DFT results

baddeleyite-type HfO2, Ba replacing Hf next to Nb replacing Hf, charge -2, spin 1/2, about C1 symmetry, nucleus: Hf with 7 O at 2.05 to 2.25 Å, 3.49 Å from the atom with the most spin by DD-PBE0 on HSE06 geometries → N↑ − N↓ in the atom's Voronoi cell 0.002 electrons
tetragonal SrTiO3 [I4/mcm], Re on Ti's site, net spin 0 μB at charge +3 and 1 μB at charge +2 by HSE06 + one-dimensional multiphonon theory (remark: the carrier changes its orbital on the way; depends on the cell's size; may include a distortion of the host itself; depends on where the coupling is taken; such values missed their lab check badly, and real capture can be far faster) → hole capture cross section by direct multiphonon emission at room temperature for the defect in charge state +2 3.8e-20 cm², hole capture cross section by direct multiphonon emission at 150 K for the defect in charge state +2 1.4e-20 cm², hole capture cross section by direct multiphonon emission at 450 K for the defect in charge state +2 1.1e-19 cm², hole capture coefficient C_p at room temperature by direct multiphonon capture, initial charge state +2 2.5e-13 cm³/s, activation energy of the hole capture cross section near 300 K for charge state +2 0.06 eV
amorphous InGaZnO_x (In/Ga/Zn molar ratio 10/1/1), O atom (bonded to 4 In; 2.83 Å from the defect) at interstitial H (charge +1; as a hydroxyl; nearest metals In at 2.7 Å, In at 2.7 Å, In at 2.9 Å, Zn at 3.1 Å and In at 3.1 Å) by HSE06 on r2SCAN geometries (remark: such values missed their lab check; a learned potential made the glass) → NQCC C_Q for ¹⁷O -1.74 MHz
acid hydrolysis of the Si–O bond in the SiO2 cluster model Si(OSiH3)F2-OSiH3 by aqueous H3O⁺, etchant at 1 mol/L, no additional explicit waters, associative path by ωB97M-V/SMD//B3LYP-D4 (remark: this method missed its lab check; with so few waters the barrier may be far off) → gas-phase ΔE_el part of the activation Gibbs energy at 25 °C -99.6 kJ mol⁻¹, implicit-solvent correction to the activation free energy at 25 °C 156.2 kJ mol⁻¹, zero-point energy contribution to the Gibbs free energy of activation at 25 °C 5.2 kJ mol⁻¹, thermal enthalpy correction to ΔG‡ (excluding ZPE) at 25 °C -2.8 kJ mol⁻¹, −TΔS contribution to ΔG‡ at 25 °C 43.3 kJ mol⁻¹
a-Ga-Zn-O (cation ratio Ga:Zn = 5:1), O atom (bonded to 2 Ga and 1 Zn; 2.67 Å from the defect) at interstitial H (charge -1; as H on metal; nearest metals Zn at 1.7 Å, Ga at 1.7 Å, Zn at 2.8 Å, Ga at 3.1 Å and Ga at 3.1 Å) by DFT-r2SCAN (remark: such values missed their lab check; a learned potential made the glass; usually not the lowest form at this charge) → NQCC C_Q for ¹⁷O 4.62 MHz, η_Q 0.85
aqueous conversion of [Zr(C6H4NO2)(OH)(H2O)5]²⁺ (dodecahedral, singlet, ligand bound by 1 carboxyl O and 1 ring N) to [Zr(C6H5NO2)(OH)2(H2O)4]²⁺ (capped octahedral, singlet, ligand bound by 1 carboxyl O, protonated at ring N), balanced by liquid water; ligand, in any protonation state: picolinate by PBE0-D3(BJ)/SMD//B3LYP-D4 with no outer waters (remark: not checked against measurements) → standard-state Gibbs free energy change (25 °C) 8.8 kJ mol⁻¹
Co on the Si site at the tetragonal WSi2(110)/Si-terminated 3C-SiC(111) coincidence interface, interfacial solute density of one atom per 0.71 nm², 4:9 surface cells in coincidence at 0.2°, SiC side strained by -1.7% and -2.5% by DFT-r2SCAN (remark: this method missed its lab check; an idealized interface, with no sites tried inside the SiC; may not be fully relaxed) → change in Griffith work of interfacial separation per solute atom (Rice-Wang, negative if embrittling), solute on the WSi2 fracture surface -0.22 eV, W_sep(segregated) − W_sep(clean) per unit area, solute on the WSi2 fracture surface -0.05 J m⁻²
nitrogen vacancy near the interface of (0001)-oriented GaN with HfO2, d = 1.5 Å from interface 1 into GaN, (0001) Ga-face of GaN abutting HfO2, NN: 4 Ga by TASK (remark: one site in one model; the defect moves or rebonds away from this site; includes a wider rearrangement of the stack; not converged with the cell's size; the same calculation in HSE06 missed its lab check) → effective correlation energy U_eff at charge state +2 -0.10 eV
amorphous InGaZnO_x (In/Ga/Zn molar ratio 4/1/1), O atom (bonded to 4 In; 3.89 Å from the defect) at two interstitial H from a split H2 (charge 0; as one H on metal and a hydroxyl; the metals nearest to either H are In at 1.8 Å, In at 2.6 Å, In at 2.6 Å, In at 2.6 Å and In at 2.7 Å) by HSE06 on r2SCAN geometries (remark: such values missed their lab check; a learned potential made the glass; the sign means little, as η is near 1) → NQCC C_Q for ¹⁷O -1.42 MHz
WC [P-6m2, No. 187], suspended (10-10)-oriented film, 3.03 nm in thickness,, 24-atomic-layer slab, asymmetrically terminated, topmost layer C, 300 K, J ∥ [1-210] by DFT-r2SCAN (remark: not checked against measurements; magnetic here, unlike the bulk, perhaps spuriously; functionals differ widely on its moments; another spin state competes) → width-normalized ballistic conductance at ΔE_F = -0.2 eV 20.5 G₀/nm, width-normalized ballistic conductance at ΔE_F = -0.1 eV 18.3 G₀/nm, width-normalized ballistic conductance at ΔE_F = +0.1 eV 14.4 G₀/nm, width-normalized ballistic conductance at ΔE_F = +0.2 eV 13.0 G₀/nm
product complex of the gas-phase ligand exchange Pt(acac)2 + AlI3 → Pt(acac)I + Al(acac)I2, singlet; acac: acetylacetonate by PW6B95-D3(BJ)//ωB97X-D3(BJ) (remark: not checked against measurements) → relative enthalpy at 298 K (vs. separated reactants) -218.4 kJ mol⁻¹
aqueous-phase [Ce(C4H4O5)(H2O)6]+, tricapped trigonal prismatic, doublet, ligand bound by 1 alcohol OH and 2 carboxyl O, protonated at coordinated alcohol O; ligand, in any protonation state: L-malate by B3LYP-D4/C-PCM with no outer waters → length of the shortest bond between Ce and a carboxyl O of the ligand 2.446 angstrom, longest Ce–O coordination bond length to a carboxyl donor atom 2.473 angstrom, interatomic distance between Ce and the ligand's alcohol OH 2.593 angstrom, minimum Ce–O(H2O) bond distance 2.616 angstrom, longest Ce–OH2 bond length 2.653 angstrom